Within HSE06 (partly with r2SCAN force constants) + T-matrix and Boltzmann transport, palladium at the silicon position (PdSi) in 3C-SiC in F-43m (charge +2, no free-carrier scattering, 1e20 defects/cm³) (remark: the same calculation in r2SCAN missed its lab check on dopants that give free carriers; the defect's scattering is probably a little low; may not be converged in the phonon mesh; from a small supercell, whose images affect the defect strongly) is found to have a relative reduction in κph (300 K) of 62 % and an increase in thermal resistivity at room temperature of 3.0 m K/kW.

Within r2SCAN + T-matrix and Boltzmann transport, Al on Ga's site in wurtzite GaN in P63mc (neutral, 1e20 defects/cm³, averaged over directions) (remark: this method missed its lab check) is found to have a relative reduction in κph (300 K) of 28 % and an increase in thermal resistivity at room temperature of 1.6 m K/kW.

Within HSE06 (partly with r2SCAN force constants) + T-matrix and Boltzmann transport, magnesium in an interstitial position (Mg(i)) in GaAs (charge +2, no free-carrier scattering, 1e20 defects/cm³) (remark: the same calculation in r2SCAN missed its lab check on dopants that give free carriers; the defect's scattering is probably a little low) is found to have a relative reduction in κph (300 K) of 30 % and an increase in thermal resistivity at room temperature of 9.4 m K/kW.

Within r2SCAN + T-matrix and Boltzmann transport, silicon at the indium position (SiIn) in ZnInGaO4 in R3m (ordered model, charge +1, no free-carrier scattering, 1e20 defects/cm³, averaged over directions) (remark: this method missed its lab check on dopants that give free carriers; the defect's scattering is probably a little low; the real, disordered material conducts heat much less well; probably a little high, from the phonon mesh) is found to have a relative reduction in κph (300 K) of 12 % and an increase in thermal resistivity at room temperature of 5.4 m K/kW.

Phosphorus at the oxygen position (PO) in wurtzite BeO (neutral, 1 unpaired electron, 1e20 defects/cm³, averaged over directions) was studied in HSE06 (partly with r2SCAN force constants) + T-matrix and Boltzmann transport (remark: the same calculation in r2SCAN missed its lab check; leaves out scattering by the defect's spin or reorientation; the change in the bonds probably reaches beyond the atoms calculated; from a small supercell, whose images affect the defect strongly), where its relative reduction in κph (300 K) equals 61 % and its increase in thermal resistivity at room temperature equals 4.1 m K/kW.

Within PBEsol (partly with r2SCAN force constants) + T-matrix and Boltzmann transport, a substitutional erbium dopant (ErSi) in Si (charge -1, Er relaxed off the site, no free-carrier scattering, 1e20 defects/cm³) (remark: the same calculation in r2SCAN missed its lab check on dopants that give free carriers; from a small supercell, whose images affect the defect strongly; rough, as it relaxed to another structure than r2SCAN's; that move may be an artifact of one k-point; rough, as its distortion may be an artifact of one k-point) is found to have a relative reduction in κph (300 K) of 77 % and an increase in thermal resistivity at room temperature of 25 m K/kW.

Sc on Si's site in beta-Si3N4 in P63/m (charge -1, no free-carrier scattering, 1e20 defects/cm³, averaged over directions) was studied in PBEsol (partly with r2SCAN force constants) + T-matrix and Boltzmann transport (remark: the same calculation in r2SCAN missed its lab check on dopants that give free carriers; the defect's scattering is probably a little low; this method makes the pure crystal's conductivity far too high; a defect's relative effect may be much too large), where its relative reduction in κph (300 K) equals 59 %.

A vacancy on O's site in rutile SnO2 in P42/mnm (charge +2, no free-carrier scattering, 1e20 defects/cm³, averaged over directions) was studied in PBEsol (partly with r2SCAN force constants) + T-matrix and Boltzmann transport (remark: the same calculation in r2SCAN missed its lab check on dopants that give free carriers; the defect's scattering is probably a little low; a lower structure may have been missed; this charge state may not be the stable one), where its relative reduction in κph (300 K) equals 27 % and its increase in thermal resistivity at room temperature equals 9.5 m K/kW.